Ni12AgSn3 (space group P4/mmm) / rev-vdW-DF2 (remark: doubtful: it includes the strain energy of another functional's geometry) / formation energy: -0.08 eV/atom
Y2Sc3In2N7 (space group I4mm) / PET-MAD-S 1.6 (machine-learned potential) / formation energy: -1.46 eV/atom
Mg$_{4}$PtSn (space group R$\bar{3}$m, no. 166) / rev-vdW-DF2 (remark: doubtful: it includes the strain energy of another functional's geometry) / formation energy: -0.32 eV/atom
La3NiSi3 (space group Imm2) / hybrid DFT (HSE06) (remark: doubtful: it includes the strain energy of another functional's geometry) / formation energy: -0.80 eV/atom
Mg$_{2}$SnSiN$_{4}$ (space group I$\bar{4}$2m, no. 121) / vdW-DF-cx / formation energy: -0.84 eV/atom
MgTi2Nb (space group P4/mmm) / hybrid DFT (HSE06) (remark: doubtful: it includes the strain energy of another functional's geometry) / formation energy: 0.12 eV/atom
Ta$_{2}$Ni$_{3}$Zn (space group P6$_{3}$/mmc, no. 194) / AM05 (remark: doubtful: it includes the strain energy of another functional's geometry) / formation energy: -0.24 eV/atom
LaIn$_{2}$ScO$_{6}$ (space group P1, no. 1) / SevenNet-l3i5 (machine-learned potential) / formation energy: -2.48 eV/atom
NbCr2Se6 (space group C2/m), sheet, 1 layer / hybrid DFT (HSE06) (remark: doubtful: it includes the strain energy of another functional's geometry) / formation energy: -0.74 eV/atom
Mo$_{2}$S$_{2}$TeSe (space group Imm2, no. 44) / DFT (PBEsol) / formation energy: -0.63 eV/atom
WMo6 (space group I4/mmm) / PET-MAD-S 1.6 (machine-learned potential) / formation energy: 0.00 eV/atom
ScPd$_{4}$ZnGa$_{2}$ (space group Immm, no. 71) / MS1 (remark: doubtful: it includes the strain energy of another functional's geometry) / formation energy: -0.75 eV/atom
Y$_{6}$CoBr$_{10}$ (space group P$\bar{1}$, no. 2) / optB88-vdW (remark: doubtful: it includes the strain energy of another functional's geometry) / formation energy: -1.98 eV/atom
Gd$_{3}$Ni$_{3}$AlGa$_{2}$ (space group Amm2, no. 38) / SevenNet-0 (machine-learned potential) / formation energy: -0.63 eV/atom
AgSnSb (space group F$\bar{4}$3m, no. 216) / LAK (remark: doubtful: it includes the strain energy of another functional's geometry) / formation energy: 0.23 eV/atom
Fe5Al3 (space group Cmmm) / PET-OMat-S (machine-learned potential) / formation energy: -0.25 eV/atom
RhNiSi$_{3}$Ge (space group Pm, no. 6) / DFT (PBEsol) / formation energy: -0.43 eV/atom
Pb$_{2}$GeBr$_{6}$ (space group P$\bar{3}$1m, no. 162) / SG4 (remark: doubtful: it includes the strain energy of another functional's geometry) / formation energy: -0.83 eV/atom
SnSi$_{2}$N$_{4}$ (space group P2$_{1}$/m, no. 11) / MACE-MPA-0 (machine-learned potential) / formation energy: -0.65 eV/atom
NbS$_{2}$ (niobium(IV) sulfide) (space group R$\bar{3}$m, no. 166), 2D form, 1 layer / PET-OMat-S (machine-learned potential) (remark: doubtful: it includes the strain energy of another functional's geometry) / formation energy: -0.99 eV/atom
Mg$_{11}$YCu (space group C2/m, no. 12) / DFT (LDA) (remark: doubtful: it includes the strain energy of another functional's geometry) / formation energy: -0.02 eV/atom
BaHBr$_{2}$ (space group Pm, no. 6) / DFT (r2SCAN) / formation energy: -1.98 eV/atom
CsPdO6I (space group P312) / hybrid DFT (HSE06) (remark: doubtful) / formation energy: -0.59 eV/atom
SrZnO2 (space group P3121) / MACE-MPA-0 (machine-learned potential) / formation energy: -2.20 eV/atom
SrCaMgP$_{2}$ (space group Cmc2$_{1}$, no. 36) / r2SCAN+D3(BJ) / formation energy: -1.29 eV/atom
Ni$_{3}$CoPt$_{2}$ (space group Pm, no. 6) / DFT (PBEsol) / formation energy: -0.04 eV/atom
BaIn$_{4}$Ge$_{2}$ (space group P4$_{2}$/mnm, no. 136) / DFT (PBEsol) / formation energy: -0.22 eV/atom
BaIr$_{8}$P$_{4}$ (space group I4/m, no. 87) / DFT (LDA) (remark: doubtful: it includes the strain energy of another functional's geometry) / formation energy: -0.51 eV/atom
Zn$_{4}$Hf$_{3}$SnO$_{12}$ (space group P$\bar{1}$, no. 2) / DFT (r2SCAN) / formation energy: -2.61 eV/atom
BaPdZn2 (space group Cmcm) / OFR2 (remark: doubtful: it includes the strain energy of another functional's geometry) / formation energy: -0.44 eV/atom
Ti$_{2}$NbZn$_{3}$ (space group P4/mmm, no. 123) / DFT (PBEsol) / formation energy: -0.18 eV/atom
Y$_{3}$AlSe$_{2}$ (space group Immm, no. 71) / DFT (PBEsol) / formation energy: -1.35 eV/atom